Computed values

r2SCAN predicts that CaYPd6Au4 (Immm) (remark: doubtful: the cell and its end members may not have kept one structure) has a CaPd3Au2–YPd3Au2 mixing energy (P6/mmm endmembers as reference) of -3.019 meV atom⁻¹.